Computed values

We ran RPBE at r2SCAN's lattice on C on O's site next to Ta on Hf's site in monoclinic HfO2 (P21/c) (charge -1, at a 4-fold site of O, C1 symmetry) and found that its bond length C-Ta (at the defect) is 1.964 Å. When the C(O)-Ta(Hf) associate in ordered Hf0.5Zr0.5O2 (Pc, no. 7) (orthorhombic (polar), (001) planes occupied alternately by Hf and Zr, defect charge -1, O site with CN = 4, C1 local symmetry) is calculated with PBEsol at r2SCAN's lattice, the bond length C-Ta (at the defect) is 1.958 Å. We ran RPBE at r2SCAN's lattice on the C(O)-Ta(Zr) associate in baddeleyite (zirconium oxide) (C1-symmetric defect at the 4-fold O site, q = -1) and found that its bond length C-Ta (at the defect) is 1.987 Å.